BaCuGaP₂ (I4̄m2), (100) facet, film thickness 7.9 Å by vdW-DF-cx (remark: doubtful: it includes the strain energy of another functional's geometry) => surface energy 0.85 J/m²
MoGaSi (P3₂12), (0001) facet, film thickness 6.6 Å by PET-OMAD-S (machine-learned potential) => surface energy 2.17 J/m²